First-principles data

AlMgPtRu (#216); DFT-r2SCAN; density of states at the Fermi level with spin-orbit coupling 0.30 per eV per atom; E_coh (SOC) 4.87 eV per atom
Li2PuF6 (P-31m); r2SCAN+U; plutonium site moment 3.52 μB
NiZrS2 (Pnma); DFT-r2SCAN; average partial charge on nickel by Bader partitioning 0.26 e; average partial charge on zirconium by Bader partitioning 1.97 e; average partial charge on sulfur by Bader partitioning -1.11 e
Bi6O12Pb (#148); DFT-r2SCAN; average partial charge on lead by Bader partitioning 2.16 e; average partial charge on bismuth by Bader partitioning 2.03 e; average partial charge on oxygen by Bader partitioning -1.19 e
CuInLa (#189); DFT-r2SCAN; average volume per atom 23.5 Å3/atom
NaNi4O12P3 (#58); DFT-HSE06; computed direct gap E_g^dir 4.79 eV
Cu2F8LaNa (#97); DFT-r2SCAN; formation enthalpy -2.91 eV per atom
RuIr5Ga4 (P4/mmm); DFT-r2SCAN; density of states at the Fermi level 0.46 per eV per atom
I6Li2PuRb (#146); DFT-HSE06; computed energy band gap 2.75 eV
O11Rb2Sb4 (#12); r2SCAN with spin–orbit coupling; hole-band spin splitting 0.00 meV; valence-band spin-splitting strength α_v 0.00 eV Å; magnitude of the conduction-band spin splitting 0.00 meV; conduction band spin splitting parameter α_c 0.00 eV Å
GeLiZn (#187); DFT-r2SCAN; (ρλ)_max (worst transport axis) 57.5 ×10⁻¹⁶ Ω m²
PbNp(PO4)2 (R-3); r2SCAN+U; magnetic moment 0.25 μB per atom
α-Na3O4U; r2SCAN+U; U spin moment magnitude (with SOC) 0.81 μB
MoW (#67); DFT-r2SCAN; interband ε_2 at 0.5 eV 17; interband ε_2 at 0.75 eV 24; interband ε_2 at 1 eV 21; interband ε_2 at 1.25 eV 18; interband ε_2 at 1.5 eV 20; interband ε_2 at 2 eV 29
Au2La3N (#15); DFT-r2SCAN; electric field gradient V_zz at N 2.84 ×10²¹ V/m²; N quadrupolar asymmetry parameter η_Q 0.12; N quadrupolar coupling magnitude 1.40 MHz; position of the highest-frequency peak in the nitrogen NQR spectrum 1.09 MHz
Ba5Pt2Au (Cmcm); DFT-r2SCAN; density of states at the Fermi level 0.41 per eV per atom
O24P6SnTa3 (#146); DFT-r2SCAN; formation enthalpy -2.57 eV per atom
CSi2Ti2Y2 (#139); DFT-r2SCAN; intensity reflection coefficient at 450 nm 49 %; intensity reflection coefficient at 550 nm 50 %; intensity reflection coefficient at 633 nm 49 %; intensity reflection coefficient at 650 nm 50 %
Al3Ba2Cu2 (#12); DFT-r2SCAN; formation enthalpy -0.24 eV per atom
B2 HgMn; DFT-r2SCAN; interband ε_2 at 3 eV 18; interband ε_2 at 5 eV 7.1
La5O12Tc2 (#12); DFT-r2SCAN; electron DOS mass m_de 7.3 m₀; N_C (300 K) 4.9e+20 cm^-3; separation between the lowest conduction band and the next one of the same spin 0.96 eV; hole mass 21 m₀; valence band DOS mass 13 m₀; effective density of states in the valence band at 300 K 1.1e+21 cm^-3
antiperovskite AlCHo3; DFT-r2SCAN; interband ε_2 at 3 eV 17; interband ε_2 at 5 eV 5.6
BeCaCl5Na (#15); r2SCAN+rVV10; m_e* at 11° from a 0.46 m₀; m_e* along b 0.48 m₀; m_e* at 11° from the ab-plane normal 0.51 m₀
Ga3Hf2Pd2 (#12); DFT-r2SCAN; ⟨ε_2^inter⟩ (800–2500 nm) 32
CsCu2K3P2 (#6); r2SCAN+rVV10; formation enthalpy -0.41 eV per atom
PtSi2Zr2 (#71); DFT-r2SCAN; shear modulus 104 GPa; elastic modulus 260 GPa; Poisson's ratio σ 0.25; ρ 8.51 g/cm³; hydrostatic bulk modulus 175 GPa; universal elastic anisotropy index 0.12
Ba2CoO8P2 (#14); r2SCAN+U; maximum sphere-projected spin moment 2.62 μB; total energy of the lowest non-AM ordering minus that of the lowest AM ordering -0.9 meV per magnetic atom
AlNi3Sc2 (#194); DFT-r2SCAN; shear modulus 64.7 GPa; elastic modulus 168 GPa; Poisson's ratio σ 0.30; ρ 5.69 g/cm³; hydrostatic bulk modulus 137 GPa; universal elastic anisotropy index 0.95
C12H15ClN2O2S (#2); r2SCAN+rVV10; m_h* (27° from a*) 11 m₀; hole mass m_h at 11 degrees from [111] 14 m₀; hole mass m_h at 23 degrees from [01−1] 37 m₀
Zr2CoPt (Pmc21); DFT-r2SCAN; elastic tensor component C44 33.3 GPa; elastic tensor component C55 68.2 GPa; elastic tensor component C66 60.9 GPa
Ga4Pt4Sr3 (#217); DFT-r2SCAN; Ga quadrupolar coupling magnitude 44.3 MHz; position of the highest-frequency peak in the gallium NQR spectrum 22.1 MHz
C18H20N2S2 (#2); r2SCAN+rVV10; electric field gradient V_zz at N -9.33 ×10²¹ V/m²; N quadrupolar asymmetry parameter η_Q 0.27; N quadrupolar coupling magnitude 4.61 MHz; position of the highest-frequency peak in the nitrogen NQR spectrum 3.77 MHz; electric field gradient V_zz at S -22.7 ×10²¹ V/m²; S quadrupolar asymmetry parameter η_Q 0.80